DFT results

IrSeF (space group P3m1) / PET-MAD-S 1.6+D3(BJ) (machine-learned potential) (remark: without LO-TO splitting) / top optical phonon: 303 cm⁻¹
CaYLi2Ga2 (space group P-3m1) / DFT (PBEsol) (remark: without LO-TO splitting) / top optical phonon: 379 cm⁻¹
Hg4Zn2S3Te3 (space group P3m1) / Stillinger-Weber (force field) (remark: without LO-TO splitting) / top optical phonon: 398 cm⁻¹
ScNi2Ga (space group Cmcm) / DFT (PBEsol) (remark: without LO-TO splitting) / top optical phonon: 303 cm⁻¹
CTe2 (space group Pnma) / r2SCAN+D3(BJ) (remark: without LO-TO splitting) / top optical phonon: 1125 cm⁻¹
Zr3Ta3Ir2 (space group Pmm2) / PET-MAD-S 1.6 (machine-learned potential) (remark: without LO-TO splitting) / top optical phonon: 258 cm⁻¹
Sc4Li4Te7Se (space group R3m) / PET-OMAD-S (machine-learned potential) (remark: without LO-TO splitting) / top optical phonon: 277 cm⁻¹
Hf3ZrSi2Te2 (space group P3m1) / DFT (PBEsol) (remark: without LO-TO splitting) / top optical phonon: 395 cm⁻¹
CdHgZn4Se6 (space group P3m1) / Stillinger-Weber (force field) (remark: without LO-TO splitting) / top optical phonon: 328 cm⁻¹
La2TaNbO8 (space group C2) / SevenNet-l3i5 (machine-learned potential) (remark: without LO-TO splitting) / top optical phonon: 773 cm⁻¹
C10H4N2S2 (space group P-1), at 2 GPa / PET-OMAD-S+D3(BJ) (machine-learned potential) (remark: without LO-TO splitting) / top optical phonon: 3125 cm⁻¹
H-type La2Si2O7, +1.6% strain along [010], no Poisson relaxation / DFT (PBEsol) (remark: without LO-TO splitting) / top optical phonon: 997 cm⁻¹
C6H5ClN2 (space group P-1), at 2 GPa / r2SCAN+D3(BJ) (remark: without LO-TO splitting) / top optical phonon: 3260 cm⁻¹
ZnPbTe2 (space group P4/mmm) / PET-OMAD-S (machine-learned potential) (remark: without LO-TO splitting) / top optical phonon: 115 cm⁻¹
TiFe2Al (space group P4/mmm), under biaxial strain of -2.25% in the (100) plane, other dimensions fixed / PET-OMat-S (machine-learned potential) (remark: without LO-TO splitting) / top optical phonon: 390 cm⁻¹
Au2CuSn (space group R3m) / SevenNet-0 (machine-learned potential) (remark: without LO-TO splitting) / top optical phonon: 171 cm⁻¹
MgFeC2O6 (space group R-3) / MACE-MPA-0 (machine-learned potential) (remark: without LO-TO splitting) / top optical phonon: 1322 cm⁻¹
Sr4MgO5 (space group I4/m) / MACE-MPA-0 (machine-learned potential) (remark: without LO-TO splitting) / top optical phonon: 393 cm⁻¹
CaCu2In (space group R-3m) / HSE06 hybrid DFT (remark: without LO-TO splitting) / top optical phonon: 198 cm⁻¹
Ti2WB2 (space group P4/mbm) / HSE06 hybrid DFT (remark: without LO-TO splitting) / top optical phonon: 671 cm⁻¹
Cr4TlGa (space group P4/nmm) / PET-OMat-S (machine-learned potential) (remark: doubtful: it relaxed to a cell whose proportions differ from the given one's by over 8%; without LO-TO splitting) / top optical phonon: 253 cm⁻¹
CaS2C2O6Br6 (space group R-3) / SevenNet-0+D3(BJ) (machine-learned potential) (remark: without LO-TO splitting) / top optical phonon: 1167 cm⁻¹
BaLaFeTaO6 (space group Cm) / SevenNet-0 (machine-learned potential) (remark: without LO-TO splitting) / top optical phonon: 738 cm⁻¹
HgZn4S2Te3 (space group R3m) / Stillinger-Weber (force field) (remark: without LO-TO splitting) / top optical phonon: 412 cm⁻¹